Calculated properties

* low-density amorphous InGaZnO₄ (5.24 g/cm³), Zn atom (neighbours O at 1.94 and 1.96 Å; H at 1.75 Å; nearest metal Ga at 2.56 Å; 1.34 Å from the defect) at an O vacancy holding one H (charge -1; as H on metal; the missing O was bonded to 1 Ga and 2 Zn; nearest metals Zn at 1.3 Å, Zn at 1.6 Å, Ga at 1.7 Å, In at 3.1 Å and Zn at 3.5 Å): HSE06 on r2SCAN geometries (remark: such values missed their lab check; a learned potential made the glass; metals trap two of the electrons, and in HSE06 such forms are almost never as stable as charge +1) ⁶⁷Zn quadrupolar coupling constant C_Q 23.8 MHz, quadrupolar asymmetry 0.30